First-principles data

HSE06 ΔSCF predicts that an O atom (bonded to 3 Hf at 2.03 to 2.12 Å; 2.8 Å from the defect's centre; 5.8 Å into the amorphous HfO2 from the interface) at interstitial H (charge -1; 4.2 Å into the amorphous HfO2 from the interface) in a stack of bilayer of a-HfO₂ on top of a-Al₂O₃ (remark: atoms' shifts narrowly missed their lab check; one small model of the interface; includes a wider rearrangement of the stack) has a core-level O 1s binding-energy shift (relative to the mean line inside the amorphous HfO2 without the defect) of -0.28 eV.
RPBE//rev-vdW-DF2 gives SiI₃N(CH₃)₂* dissociation to SiI₂N(CH₃)₂* + I* over the hexagonal MoSi₂(101̄1) surface with Si termination (remark: not checked against measurements; the surface itself rearranges) a reaction energy (each species adsorbed separately) of -0.75 eV.
LAK on r²SCAN+rVV10 geometries predicts that 2H-WS₂:Cl (P63/mmc, [Cl] = 5.7×10²⁰ cm⁻³, 1.56% of S sites) (bulk layered crystal, periodic array of neutral dopants, at the undoped r2SCAN+rVV10 lattice, no spin-orbit coupling) (remark: not checked against measurements; its carriers are neither clearly free nor bound) has an energy of the conduction valley at 0.25 of the way from K to H relative to the band edge (undoped host) of 0.163 eV.
r²SCAN predicts that F in an interstitial site of the (112) symmetric tilt grain boundary about [11̄0] in θ-CuAl₂ (one solute atom per 0.83 nm²) (remark: not checked against measurements; the fracture surfaces are metastable) has a Rice-Wang change in the work of separation per solute atom (negative if embrittling) (solute at its most stable site on either fracture surface) of -1.33 eV, a change in the work of separation per area (solute at its most stable site on either fracture surface) of -0.26 J/m² and a free-surface segregation energy from an interstitial site in bulk CuAl2 (negative if bound) (solute at its most stable site on either fracture surface) of -1.71 eV.
transition-state theory on CCSD(T)//PBE0-D3(BJ) with Lindemann falloff predicts that the gas-phase reaction AlH2(CH3) → AlH(CH2) + H2 (remark: the same calculation in ωB97M-V missed its lab check on main-group rates) has a log10 of the rate constant in s⁻¹ (300 °C, in 100 Pa of N2) of -13.6.
scalar-relativistic PBE0 predicts that the N + Ne system (two neutral atoms in free space) (lowest electronic state found, relative to the separate atoms) (remark: not checked against measurements) has an interaction energy (0.3 Å apart) of 767.3 eV, an interaction energy (0.35 Å apart) of 538.2 eV, an interaction energy (0.4 Å apart) of 381.5 eV, an interaction energy (0.45 Å apart) of 273.3 eV, an interaction energy (0.5 Å apart) of 197.9 eV and an interaction energy (0.6 Å apart) of 107.1 eV.
r²SCAN gives a Ga-vacancy complex (GaMo–VMo) in Mo [Im3̄m, No. 229] (in the lowest form on its migration path) (remark: the same calculation in PBEsol missed its lab check) a lowest principal value of the elastic dipole (positive if it expands the crystal) of -12.6 eV, a middle principal value of the elastic dipole (positive if it expands the crystal) of -11.1 eV and a highest principal value of the elastic dipole (positive if it expands the crystal) of -11.1 eV.
LAK on r²SCAN geometries predicts that an In atom (neighbours O at 2.06, 2.19, 2.27 and 2.30 Å; nearest metal In at 3.19 Å; 2.27 Å from the defect) with the most spin in its sphere at an O vacancy (charge +1; the missing O was bonded to 1 In, 1 Ga and 1 Zn; nearest metals In at 2.3 Å, Zn at 2.3 Å, Ga at 2.6 Å, Zn at 3.2 Å and Zn at 3.4 Å) in low-density a-InGaZnO₄ (ρ = 5.53 g/cm³) (remark: a learned potential made the glass; it may ionize in a larger cell) has a net s spin on the atom (in its PAW sphere) of 0.178 electrons, a net p spin on the atom (in its PAW sphere) of 0.086 electrons and a net d spin on the atom (in its PAW sphere) of -0.009 electrons.
PW6B95-D3(BJ)//ωB97X-D3(BJ) gives oxygen atom transfer between MoOF₄ and CO to give MoF₄ and CO₂ in the gas phase (remark: the same calculation in ωB97M-V missed its lab check on transition metals' reaction enthalpies) a reaction enthalpy at 298 K of 0.4 kJ/mol.
r²SCAN on r²SCAN+rVV10 geometries predicts that a free-standing (001) slab of polar orthorhombic (Pca21) Hf₀.₅Zr₀.₅O₂ with 12 cation layers (polar axis c, Hf and Zr in alternate planes, bare, faces named by its polarization as cut) (remark: not checked against measurements) has an energy of the crystal that it was cut from relative to the bulk monoclinic (P21/c) phase of 55.3 meV per cation.
ωB97M-V//r²SCAN+rVV10 predicts that GaEt3 adsorbed on amorphous SiO2 with 4.1 Si-CH3 per nm² (coverage 0.69 per nm², intact) (remark: not checked against measurements; one small patch, and a learned potential made the glass) has an adsorption energy (negative if bound) of -0.82 eV.
DFT-LDA gives Ba-doped SrTiO₃ perovskite (1 Ba replacing Sr per 4 f.u.) ((001) film at -3% biaxial strain, space group Cmm2, pseudocubic axes a ≤ b) (remark: the same calculation in r2SCAN+rVV10 missed its lab check; for one orientation of the dopants; the cell is polar, so this may be a frozen ferroelectric's response; r2SCAN+rVV10 missed a lab check of how strain shifts anatase's soft mode; omits the quantum motion that keeps real SrTiO3 non-polar) a soft-mode frequency along a of 185 cm-1, a soft-mode frequency along b of 99 cm-1, a soft-mode frequency along c of 113 cm-1, a soft-mode share of the ionic permittivity along a of 0.14, a soft-mode share of the ionic permittivity along b of 0.19 and a soft-mode share of the ionic permittivity along c of 0.17.